DFT results

Sn3WO6 in C2/c / PET-MAD corrected by r2SCAN, by classical dynamics / log10 of the O tracer diffusion coefficient (or its upper bound) at 1200 K with 2% O vacancies, from MD with a DFT-corrected potential: -7.08 cm²/s / log₁₀ of the 1200 K O ionic conductivity σ (O vacancy fraction 2%, may be an upper limit): -2.08 log₁₀ of S/cm